DFT results

Calculations on NaLi2Ca6N3Te3 in C2/m with DFT (PBEsol) (remark: doubtful: it relaxed to a cell whose proportions differ from the given one's by over 8%) yield an enthalpy of mixing ΔH_mix from the P4/mmm end members LiCa2NTe and NaCa2NTe of 0.146 meV per atom.